{"formula": "4H-SiC", "sg": "P63mc", "case": "Tc on Si's site, 4H polytype, charge +1, spin 1, on the quasi-cubic site of Si, about C3v symmetry, nucleus: Tc with 4 C at 1.97 to 1.99 Å, part of the defect and with the most spin", "xc": "HSE06", "remark": "transition-metal guests' couplings missed their lab check; the orbital term is left out, and may be large", "⁹⁹Tc hyperfine A-tensor eigenvalue with the smallest absolute value [MHz]": -204, "⁹⁹Tc hyperfine A-tensor eigenvalue with the middle absolute value [MHz]": -232, "largest-magnitude principal component of the technetium-99 hyperfine interaction [MHz]": -232, "core-polarization contribution to the ⁹⁹Tc isotropic hyperfine coupling [MHz]": -70.7}